Computed values

SnZrS₃Se in Pmn2₁, #31 by PET-OMat-S+D3(BJ) (machine-learned potential) => formation energy from the elements -1.0 eV atom⁻¹
TiWNb₂O₈ in Cmmm, #65 by HSE (remark: doubtful: it includes the strain energy of another functional's geometry) => formation energy from the elements -2.5 eV atom⁻¹
GaMn₂Ge in I4mm, #107 by MACE-MPA-0 (machine-learned potential) => formation energy from the elements -0.1 eV atom⁻¹
Hf₂N₂Se in P6₃/mmc, #194 by r²SCAN => formation energy from the elements -1.9 eV atom⁻¹
CrInS₃ in Cmc2₁, #36 by rVV10 => formation energy from the elements -0.7 eV atom⁻¹
Sc₄As₂PSe in P4/mmm, #123 by MS1 => formation energy from the elements -1.6 eV atom⁻¹
Ni₂Se₃ in R3̄, #148 by mBEEF (remark: doubtful: it includes the strain energy of another functional's geometry) => formation energy from the elements -0.2 eV atom⁻¹
SnSO in P2₁3, #198 by SevenNet-0 (machine-learned potential) => formation energy from the elements -0.8 eV atom⁻¹
BiYIr₄O₁₂ in C2/m, #12 by LDA (remark: doubtful: it includes the strain energy of another functional's geometry) => formation energy from the elements -1.5 eV atom⁻¹
LaCaSe₂ in I4₁/amd, #141 by r2SCAN+SOC (remark: doubtful: it includes the strain energy of another functional's geometry) => formation energy from the elements -2.2 eV atom⁻¹
Zr2Ru3NiSiGe2 in Pm by GGA-PBEsol => formation energy from the elements -0.6 eV atom⁻¹
Sn₂Sc₃LaSr₂O₁₂ in R3, #146 by HSE => formation energy from the elements -3.0 eV atom⁻¹